First-principles data

compound; symmetry; case; method; lowest optical phonon at the zone centre (negative if imaginary) [cm⁻¹]
SiC; Imm2; at 5 GPa; MEAM (force field); 346.1